Formula  Space group  Method  Spin polarisation of the current, negative for the minority spin [%]  Root-mean-square Fermi velocity [10⁵ m/s]  Lowest plasma frequency of any direction [eV]  Resistivity times mean free path [10⁻¹⁶ Ω m²]  Resistivity times mean free path, along the best axis [10⁻¹⁶ Ω m²]  Resistivity times mean free path, along the worst axis [10⁻¹⁶ Ω m²]
trigonal Al<sub>5</sub>Cu<sub>8</sub>Re<sub>2</sub>  P-3m1  r2SCAN+rVV10  0.0  6.41  4.11  13.2  11.7  17.8